First-principles data

## association complex formed by ReCl5 and SiH2I2 in the gas phase before they exchange ligands to yield ReCl4I and SiH2ClI, multiplicity = 3
ωB97X-D3(BJ) (ωB97X-V for some structures) results
S_rel (298 K, 1 bar, separated reactants as zero): -155.2 J/(mol K)